Calculated properties

Pt<sub>12</sub>Si<sub>3</sub>Ge (space group P-42m, no. 111) / hybrid DFT (HSE06) / formation enthalpy -0.58 eV/atom
CaRhGeSi2 (space group I4mm), neutral Ge vacancy, 25-atom cell, from the pure elements / DFT (r2SCAN) / energy of formation 1.71 eV